{"compound": "Si: silicon with 1 B and 1 H added, and 3 Si removed, structure f76604", "method": "PBEsol", "net change in energy since the start [eV]": 0.53}
{"compound": "HfO2: monoclinic HfO2 with 4 O added, structure 0745c8", "method": "PBEsol", "net change in energy since the start [eV]": -0.33}
{"compound": "SiC: 4H-SiC with 1 N added, and 1 C and 1 Si removed, in charge state −1, structure 7ba252", "method": "PBEsol", "net change in energy since the start [eV]": -1.75}